First-principles data

r2SCAN+rVV10 with HSE06 band edges gives a bilayer with GaS on top of WTe$_2$ (remark: this method failed a lab check: barrier for holes) a valence-band edge of WTe$_2$ above that of GaS of 2.10 eV.